HSE06 gives Cu2HgSiSeS2Te in Cm a shortest S–neighbor distance in the first coordination shell of 2.147 Å and a longest S–neighbour distance in the first coordination sphere of 2.343 Å.

HSE06 gives PbHg₃Te₄ in No. 38 (Imm2-ordered) (remark: doubtful: a label or description may not fit the structure that was computed) a density of states within about 0.4 eV of the Fermi energy of 0.167 states/eV per atom.

HSE06+BSE gives PbNb₂O₂F₈ in No. 2 an exciton binding energy (lowest direct state) of 2.753 eV, a first bright exciton energy EX of 4.006 eV and a real part of the complex refractive index at 589 nm with excitonic effects of 1.746.

LDA predicts that Kr in P63/mmc (at 8 GPa) (remark: doubtful: it includes the strain energy of another functional's geometry) has an enthalpy relative to the fcc phase of -0.24 meV per atom.

SevenNet-0 (machine-learned potential) predicts that Sn₂BiTeSe₃ in No. 5 has a formation energy of -0.4 eV/atom.

MACE-MPA-0 (machine-learned potential) predicts that Ta3Cr4 in I4/mmm has a volume of 15 Å³/atom.

LDA gives BaCaMo₂O₈ in No. 82 a computed lowest direct bandgap of 3.561 eV.

r2SCAN gives Ti2CoAl3 in R-3m a ρ of 4.472 g/cc, an average distance from each atom to its closest neighbor of 2.582 Å, a length of lattice vector a of 5.066 Å, a lattice parameter c of 11.81 Å and a ⟨d⟩ from the Ti site to its 16 NNs of 2.955 Å.